Calculated properties

Within rev-vdW-DF2, an orthorhombic MgSiN2(010) slab [Pna21] (9.7 Å slab) is found to have an E_vac − E_CBM of 2.86 eV.

Within DFT-PBEsol, an intermetallic ZnGaAl(0001) slab [R-3m] (13.8 Å slab) is found to have a density of electronic states g(E) within roughly 0.2 eV on either side of the Fermi level of 0.342 states/eV per atom.